1. LaInOSe$_2$ in Aem2, #39, (110) surface plane, 5.3-Å-thick slab: hybrid DFT (HSE06) ionization potential 5.94 eV
2. Rh$_5$Cu in C2/m, #12: DFT (PBEsol) elastic Debye temperature 455.7 K
3. YInSe$_2$ in R3m, #160, (11-20) surface plane, 4.0-Å-thick slab: HISS (remark: doubtful: it includes the strain energy of another functional's geometry) surface energy 0.45 J/m²
4. HfNb2P in Cmcm, Zr substituting for Hf, 1 in 6: DFT (PBEsol) density of states within about 0.4 eV of the Fermi level 0.522 states/eV per atom
5. Pt$_3$Ge$_2$ in Cmcm, #63, Sc replacing Ge (Sc$_\text{Ge}$) (7-fold site), 1 of 12 replaced: HSE03 density of states within about 0.4 eV of the Fermi level 0.314 states/eV per atom
6. Nb2PtSi2 in P4/mbm, Co substituting for Pt, 1 in 6: DFT (r2SCAN) lattice constant a 6.314 Å, lattice constant c 3.755 Å, mean distance from the doped site to its 4 nearest neighbours 2.394 Å, change in volume per atom -0.983 %
7. CdIn$_2$SiAs$_4$ in I-42m, #121: PBEsol0 volume 25.3 Å³ per atom
8. GdCrO$_4$, thin (110)-oriented layer, around 10 angstroms thick, outermost oxygen swapped out for sulfur: DFT (PBEsol) work function 5.16 eV
9. Ag4ZnIn2 in C2/m: DFT (PBEsol) volume 18.7 Å³ per atom
10. Sn$_3$Ge$_4$Si$_5$ in P1, #1, neutral vacancy on the Ge sublattice (V$_\text{Ge}$) (site 1 of 4), 24 atoms per supercell: DFT (PBEsol) density of states within about 0.4 eV of the Fermi level 0.215 states/eV per atom
11. WMoO4 in P-6m2, Ta substituting for W, under +2% of biaxial strain in the (0001) plane, 1 in 4: DFT (r2SCAN) (remark: doubtful: it includes the strain energy of another functional's geometry) substitution energy -1.73 eV
12. Pt$_2$B in Fddd, #70, (010) surface plane, 8.6-Å-thick slab: r2SCAN+SOC work function 5.39 eV
13. LaIrPtGa$_2$ in Cmme, #67, Zn replacing Ga (Zn$_\text{Ga}$) (5-fold site), 1 of 12 replaced: DFT (PBEsol) density of states within about 0.4 eV of the Fermi level 0.502 states/eV per atom
14. Mg2Rh in I4/mcm, Cd substituting for Mg, 1 in 16: AM05 (remark: doubtful: it includes the strain energy of another functional's geometry) substitution energy 0.26 eV
15. Mg5InGa2 in C222: r2SCAN+D3(BJ) density of states within about 0.4 eV of the Fermi level 0.373 states/eV per atom
16. VW$_4$Si$_{10}$ in Fmmm, #69, (010) surface plane, 7.8-Å-thick slab: r2SCAN+SOC density of states within about 0.2 eV of the Fermi level 0.580 states/eV per atom
17. BaMgAg in Fmmm, #69: DFT (r2SCAN) lattice constant a 6.687 Å, lattice constant b 6.689 Å, lattice constant c 17.03 Å, density 4.701 g/cm³, mean distance to the nearest neighbour 3.117 Å, mean distance from Ba to its 9 nearest neighbours 3.668 Å
18. Rh$_4$Zn$_2$SnSi in P4/mmm, #123, Sb replacing Sn (Sb$_\text{Sn}$), 1 of 4 replaced: hybrid DFT (HSE06) substitution energy 0.42 eV
19. CaTi$_2$In$_2$Ga$_2$ in Imm2, #44: DFT (r2SCAN) mean distance from In to its 11 nearest neighbours 3.012 Å
20. Mn$_2$Co$_3$Si in Cmmm, #65, (010) surface plane, 6.0-Å-thick slab: DFT (PBEsol) mean distance to the nearest neighbour 2.359 Å, distance between the film's outermost nuclei 4.107 Å, shortest distance between two atoms 2.288 Å
21. SrRhAs in P63/mmc, neutral As interstitial, 24-atom cell: DFT (LDA) density of states within about 0.4 eV of the Fermi level 0.622 states/eV per atom
22. HfTa$_2$TiO$_8$ in Cm, #8, neutral vacancy on the Ta sublattice (V$_\text{Ta}$) (site 1 of 2), 36 atoms per supercell: AM05 density of states within about 0.4 eV of the Fermi level 0.161 states/eV per atom
23. V$_2$Te$_3$ in C2/m, #12, 2D sheet, layer count 1: HSE06+D3(BJ) density of states within about 0.2 eV of the Fermi level 0.291 states/eV per atom
24. GaS in Pnnm: hybrid DFT (HSE06) (remark: doubtful: it includes the strain energy of another functional's geometry) formation energy -0.70 eV per atom [observed: GaS (hexagonal, P63/mmc): formation enthalpy = -209.2 kJ/mol (298 K)]
25. SrMgPt$_2$Si$_2$ in P-3m1, #164, (11-20) surface plane, 8.5-Å-thick slab: DFT (r2SCAN) mean distance to the nearest neighbour 2.583 Å, distance between the film's outermost nuclei 6.419 Å, shortest distance between two atoms 2.346 Å
26. SrScSb in I4/mmm, #139, neutral vacancy on the Sb sublattice (V$_\text{Sb}$), supercell size: 30 atoms, reference: pure elements: DFT (r2SCAN) formation energy 4.45 eV
27. RhTeBr in P2$_1$/m, #11, 2D sheet, layer count 1: rVV10 ionization potential 6.08 eV
28. MgCd$_3$Hg$_4$Te$_8$ in Pm, #6: hybrid DFT (HSE06) calculated widest gap near the Fermi level 0.837 eV, calculated gap between filled and empty levels 0.837 eV
29. HfTiGe in P-62m, (10-10) surface, 12.1 Å film: BEEF-vdW (remark: doubtful: it includes the strain energy of another functional's geometry) surface energy 2.29 J/m²
30. TiTaO4 in P2/c, (010) surface, 16.9 Å film: DFT (r2SCAN) net magnetic moment 0.17 μB per atom
31. La2PdZn in P21/m: DFT (PBEsol) lowest optical phonon at the zone centre (negative if imaginary) 41.45 cm⁻¹
32. Sc$_8$Ta in I4/mmm, #139, neutral Sc interstitial (Sc$_\text{i}$), tantalum-rich, 27 atoms/cell: DFT (r2SCAN) formation energy 2.33 eV